DFT results

AgFe2Br8 (C2/m) | r2SCAN+U+rVV10 | electron DOS mass mde 6.0 m_e | effective density of states for electrons at T = 300 K 3.7e+20 per cm³ | energy offset of the next same-spin conduction band 1.55 eV | mh* 5.1 m_e | valence band DOS mass 5.3 m_e | hole effective density of states (Nv) at 300 K 3.1e+20 per cm³